DFT results

Within r²SCAN on HSE06 geometries, the Mn_In defect in cubic In₂O₃ (charge +1, spin 3/2, on the In site with 6 O at a mean 2.18 Å, about S6 symmetry) is found to have a total indium spin population of 0.05 electrons, a total manganese spin population of 2.98 electrons and a total oxygen spin population of -0.03 electrons.
Within DD-PBE0 on HSE06 geometries, the (Va_Si + In_Si) complex in diamond cubic Si (charge 0, spin 1/2, about C2h symmetry) (remark: sensitive to the k-mesh) is found to have a total indium spin population of 0.00 electrons and a total silicon spin population of 1.00 electrons.
Within DD-PBE0 on HSE06 geometries, In on Zn's site next to a vacancy of Zn in wurtzite ZnO (P63mc) (charge +1, spin 1, about Cs symmetry) is found to have a total indium spin population of 0.00 electrons, a total oxygen spin population of 1.96 electrons and a total zinc spin population of 0.04 electrons.